First-principles data

## gas-phase protolysis SiH(N(CH3)2)3 + HBr → SiHBr(N(CH3)2)2 + HN(CH3)2
ωB97M-V//ωB97X-D3(BJ) results
remark: this method missed its lab check on activation energies
enthalpy change at 298 K from the separated reactants to the singlet activated complex of step 2 of 2: -19.9 kJ/mol

## ligand-exchange pathway from WOCl<sub>4</sub> + In(CH<sub>3</sub>)<sub>3</sub> to WO(CH<sub>3</sub>)Cl<sub>3</sub> + In(CH<sub>3</sub>)<sub>2</sub>Cl in the gas phase
PBE0-D3(BJ)//ωB97X-D3(BJ) results
remark: not checked against measurements
enthalpy change at 298 K from the separated reactants to the singlet activated complex of step 1 of 2: -17.2 kJ/mol

## gas-phase protolysis Ru(CH2CHCH2)2(cod) + HCl → Ru(CH2CHCH2)(cod)Cl + CH3CHCH2, cod: 1,5-cyclooctadiene
ωB97M-V//ωB97X-D3(BJ) results
remark: this method missed its lab check on activation energies
enthalpy change at 298 K from the separated reactants to the singlet activated complex of step 1 of 2: 56.9 kJ/mol

## gas-phase oxidative addition of GeH<sub>4</sub> to MoCl<sub>4</sub> to form MoH(GeH<sub>3</sub>)Cl<sub>4</sub>
PW6B95-D3(BJ)//ωB97X-D3(BJ) results
remark: the same calculation in ωB97M-V missed its lab check on activation energies; part of the path wasn't followed, so the barrier may be higher
enthalpy of the singlet transition state relative to the separated reactants at 298 K: 120.1 kJ/mol

## gas-phase oxidative addition CuCp + SiH4 → CuH(SiH3)Cp
r2SCAN-D4//ωB97X-D3(BJ) results
remark: the same calculation in ωB97M-V missed its lab check on activation energies; part of the path wasn't followed, so the barrier may be higher
enthalpy of activation at 298 K from the separated reactants, triplet pathway: 112.5 kJ/mol

## the gas-phase ligand exchange IrCl(CO)3 + SiH2Cl2 → IrH(CO)3 + SiHCl3
ωB97M-V//ωB97X-D3(BJ) results
remark: not checked against measurements
enthalpy change at 298 K from the separated reactants to the singlet activated complex of step 2 of 2: 22.6 kJ/mol

## the gas-phase ligand exchange GaH(CH3)2 + AlH3 → GaH2(CH3) + AlH2(CH3)
PW6B95-D3(BJ)//ωB97X-D3(BJ) results
remark: not checked against measurements
enthalpy change at 298 K from the separated reactants to the singlet activated complex of step 2 of 2: -62.6 kJ/mol

## gas-phase ligand exchange Ta((CH3)3CN)(N(CH3)2)3 + SiH2I2 → Ta((CH3)3CN)(N(CH3)2)2I + SiH2IN(CH3)2
ωB97M-V//ωB97X-D3(BJ) results
remark: not checked against measurements; a far lower saddle may exist
enthalpy change at 298 K from the separated reactants to the singlet activated complex of step 2 of 2: -20.8 kJ/mol